Relaxed structures from a DFT study of Si2H6 adsorbed on Ru(10-15) precovered with 1.8 acac per nm²

They can include metastable forms and reference structures, such as a clean host or a free molecule. Learned potentials proposed many of the starting structures, and made any amorphous part.

A slab (C15H27O6Ru100Si2), relaxed in rev-vdW-DF2 with the first 50 atoms held:
150
Lattice="14.2115 0 0 -6.4626 11.9131 0 0 0 27.5" pbc="T T F"
Ru 7.378 0.919 6
Ru 6.086 3.301 6
Ru 4.793 5.684 6
Ru 3.501 8.067 6
Ru 2.208 10.449 6
Ru 0.273 0.148 6.134
Ru -1.02 2.53 6.134
Ru -2.312 4.913 6.134
Ru -3.605 7.296 6.134
Ru -4.897 9.678 6.134
Ru 4.793 1.058 6.803
Ru 3.501 3.441 6.803
Ru 2.208 5.824 6.803
Ru 0.916 8.206 6.803
Ru -0.377 10.589 6.803
Ru 11.899 0.287 6.937
Ru 10.607 2.67 6.937
Ru 9.314 5.053 6.937
Ru 8.022 7.435 6.937
Ru 6.729 9.818 6.937
Ru 2.208 1.198 7.607
Ru 0.916 3.581 7.607
Ru -0.377 5.963 7.607
Ru -1.669 8.346 7.607
Ru -2.962 10.729 7.607
Ru 9.314 0.427 7.741
Ru 8.022 2.81 7.741
Ru 6.729 5.192 7.741
Ru 5.437 7.575 7.741
Ru 4.144 9.957 7.741
Ru -0.377 1.338 8.41
Ru -1.669 3.72 8.41
Ru -2.962 6.103 8.41
Ru -4.254 8.485 8.41
Ru -5.547 10.868 8.41
Ru 6.729 0.567 8.544
Ru 5.437 2.949 8.544
Ru 4.144 5.332 8.544
Ru 2.852 7.714 8.544
Ru 1.559 10.097 8.544
Ru 11.25 1.477 9.214
Ru 9.957 3.86 9.214
Ru 8.665 6.242 9.214
Ru 7.372 8.625 9.214
Ru 6.08 11.008 9.214
Ru 4.144 0.706 9.348
Ru 2.852 3.089 9.348
Ru 1.559 5.471 9.348
Ru 0.267 7.854 9.348
Ru -1.026 10.237 9.348
Ru 8.67 1.62 10.022
Ru 7.387 4.007 10.025
Ru 6.082 6.387 10.021
Ru 4.801 8.776 10.014
Ru 3.5 11.147 10.005
Ru 1.572 0.859 10.128
Ru 0.281 3.24 10.131
Ru -1.014 5.62 10.123
Ru -2.303 8 10.114
Ru -3.604 10.377 10.117
Ru 6.068 1.761 10.78
Ru 4.784 4.139 10.777
Ru 3.498 6.52 10.792
Ru 2.206 8.913 10.794
Ru 0.908 11.281 10.785
Ru 13.178 0.979 10.947
Ru 11.887 3.368 10.943
Ru 9.305 8.125 10.945
Ru 10.585 5.755 10.954
Ru 8.004 10.508 10.956
Ru 3.488 1.894 11.634
Ru -1.692 11.398 11.604
Ru 10.567 1.1 11.725
Ru 9.285 3.491 11.729
Ru 2.207 4.269 11.663
Ru 7.992 5.878 11.723
Ru 0.889 6.648 11.655
Ru 6.712 8.263 11.711
Ru -0.391 9.059 11.674
Ru 5.428 10.647 11.734
Ru -0.431 4.45 12.324
Ru -1.69 6.799 12.324
Ru -2.982 9.163 12.321
Ru -4.272 11.505 12.309
Ru 0.884 1.994 12.363
Ru 7.941 1.235 12.472
Ru 6.696 3.64 12.461
Ru 5.367 5.979 12.489
Ru 4.101 8.393 12.467
Ru 2.779 10.776 12.481
Ru 12.551 2.237 13.144
Ru 11.294 4.604 13.114
Ru 8.722 9.33 13.105
Ru 7.448 11.758 13.15
Ru 2.896 6.235 13.229
Ru 10.026 6.976 13.153
Ru 1.63 8.559 13.23
Ru 5.434 1.425 13.276
Ru 4.161 3.819 13.325
Ru 0.347 10.963 13.337
O 0.659 1.351 14.438
O 10.317 5.559 14.8
O 8.894 7.987 14.758
C -0.331 2.207 14.877
H 0.967 3.934 14.878
O 6.364 11.28 14.851
H -2.336 9.492 14.981
H 6.165 8.041 15.087
H 3.702 11.512 15.136
C 4.398 0.885 15.198
H 3.307 0.985 15.16
O 4.332 3.27 15.204
C 12.146 0.359 15.321
C 12.593 1.709 15.322
C 5.126 2.152 15.266
O -0.327 11.104 15.271
C -1.58 11.471 15.336
C 0.218 3.454 15.528
H -3.597 10.67 15.49
H 9.562 3.142 15.564
C 8.106 7.383 15.601
C -2.551 10.365 15.624
H 6.921 3.207 15.744
H -0.581 4.177 15.745
C 9.448 5.261 15.723
H 11.994 2.41 15.905
C 4.364 11.907 15.931
C 6.849 8.097 15.96
H 7.011 1.443 16.062
C 6.366 2.33 16.105
C 8.4 6.107 16.109
H 7.041 9.168 16.125
H 10.333 0.843 16.42
C 9.624 3.915 16.352
H 0.722 3.182 16.473
H -5.537 11.327 16.569
H -2.4 10.039 16.668
H 4.511 11.091 16.655
H 10.63 3.854 16.799
H 6.349 7.651 16.828
H 7.716 5.717 16.862
H 8.877 3.713 17.127
H 6.07 2.509 17.156
H 2.902 2.402 17.617
Si -5.6 11.857 17.961
H -0.372 0.779 18.095
H 3.993 0.384 18.42
Si 2.756 1.217 18.513
H -5.717 10.704 18.906
H 2.622 1.695 19.923
